Calculated properties

PBEsol run on t-phase Hf0.5Zr0.5O2 (P42/nmc) with 6.25% Gd (cation-site basis) and 1.56% compensating O vacancies (O-site basis), in-plane lattice fixed to the polar phase's (001) plane at -3% biaxial strain, most stable orientation of this phase, one Hf15Zr15Gd2O63 special quasirandom structure (remark: not checked against measurements) finished: shortest edge length of the pseudo-cubic unit cell = 4.901 Å, middle pseudocubic lattice parameter = 5.101 Å, long-axis lattice parameter of the pseudocubic cell = 5.211 Å
HSE06 run on HfO2 in the tetragonal P42/nmc phase with 12.5% titanium substitution on the cation sublattice, fully relaxed Hf28Ti4O64 supercell, one special quasi-random structure (remark: not checked against measurements; the tetragonal cell is distorted, and is tetragonal only on average) finished: shortest edge length of the pseudo-cubic unit cell = 5.033 Å, middle pseudocubic lattice parameter = 5.053 Å, long-axis lattice parameter of the pseudocubic cell = 5.245 Å
r²SCAN run on Y,Ce-codoped m-Hf0.5Zr0.5O2 (P21/c), 12.5% Y and 6.25% Ce per cation site, compensating V_O on 3.12% of O sites, fully relaxed Hf13Zr13Y4Ce2O62 supercell, one special quasi-random structure (remark: the monoclinic phase is strongly distorted) finished: shortest edge length of the pseudo-cubic unit cell = 5.213 Å, middle pseudocubic lattice parameter = 5.221 Å, long-axis lattice parameter of the pseudocubic cell = 5.380 Å
LDA run on monoclinic ZrO2, space group P21/c, with Ce substituted on 6.25% of the cation sublattice, in-plane lattice fixed to the polar phase's (001) plane at +1% biaxial strain, most stable orientation of this phase, one Zr30Ce2O64 special quasirandom structure (remark: not checked against measurements) finished: shortest edge length of the pseudo-cubic unit cell = 5.094 Å, middle pseudocubic lattice parameter = 5.217 Å, long-axis lattice parameter of the pseudocubic cell = 5.281 Å